## zinc-blende GaAs (F-43m), Os on Ga's site, charge 0, spin 1/2, about C3v symmetry, nucleus: As with 4 Ga at 2.45 Å, 6.12 Å from the atom with the most spin, mean of 3 alike
DD-PBE0 on HSE06 geometries results
remark: sensitive to the k-mesh; the isotropic part lacks core polarization
isotropic ⁷⁵As hyperfine coupling a: 60.4 MHz
axial ⁷⁵As hyperfine coupling b (A∥ = a + 2b): 2.62 MHz